{"formula": "SrNi4P2", "sg": "P42/mnm", "xc": "PBEsol", "bulk modulus B0 [GPa]": 156}
{"formula": "SrCaPt2Al6", "sg": "Amm2", "xc": "r2SCAN", "bulk modulus B0 [GPa]": 83}
{"formula": "RuTlOCl4", "sg": "C2/m", "xc": "rVV10", "bulk modulus B0 [GPa]": 39}
{"formula": "Mg2Zn2S3Te", "sg": "#8", "xc": "PBEsol", "bulk modulus B0 [GPa]": 58}